When CuAu-ordered GaInSb2 (P-4m2) is calculated with GGA-PBE, the lowest ω_opt(Γ) (< 0 if imaginary) is 43.21 cm-1.
We ran GGA-PBE on Al3NP2 (P3m1) and found that its lowest ω_opt(Γ) (< 0 if imaginary) is 93.28 cm-1.
When vanadium(IV) carbide (P63/mmc) is calculated with GGA-PBE, the lowest ω_opt(Γ) (< 0 if imaginary) is 322.9 cm-1.
When SiGe7 (Pmm2) (shear strain of +2.25% between the [100] and [010] directions) is calculated with Tersoff (force field), the lowest ω_opt(Γ) (< 0 if imaginary) is 109.2 cm-1.
We ran GGA-PBE on ZnSiO3 (Pmn21) and found that its lowest ω_opt(Γ) (< 0 if imaginary) is -58.83 cm-1.
We ran PET-OMat-S (machine-learned potential) on KCrSSe (R3m) and found that its lowest ω_opt(Γ) (< 0 if imaginary) is 101.8 cm-1.
We ran GGA-PBEsol on rock-salt hafnium(III) nitride (Fm-3m) (-1.5% biaxial strain parallel to (001)) and found that its lowest ω_opt(Γ) (< 0 if imaginary) is 494.8 cm-1.
We ran GFN1-xTB (tight binding) on B1 indium mononitride (-1.5% biaxial strain parallel to (001)) and found that its lowest ω_opt(Γ) (< 0 if imaginary) is 233.2 cm-1.
When trigonal GST147 (+2.4% biaxial strain parallel to (0001)) is calculated with r2SCAN+rVV10, the lowest ω_opt(Γ) (< 0 if imaginary) is -39.83 cm-1.
When PbCdP2 (R3m) is calculated with PET-MAD-S 1.6 (machine-learned potential), the lowest ω_opt(Γ) (< 0 if imaginary) is 40.94 cm-1.
When Cu3Ru (Cmmm) is calculated with PET-OMat-S (machine-learned potential), the lowest ω_opt(Γ) (< 0 if imaginary) is 80.71 cm-1.
When Hf4VC5 (I4/mmm) is calculated with MACE-MPA-0 (machine-learned potential), the lowest ω_opt(Γ) (< 0 if imaginary) is -89.89 cm-1.